Simulation summary

r2SCAN gives Al3Fe4Ta (P4/mmm, No. 123) a lattice constant a of 3.018 Å, a lattice constant c of 11.12 Å, a density of 7.954 g/cm³, a mean distance to the nearest neighbour of 2.534 Å and a shortest distance between two atoms of 2.494 Å.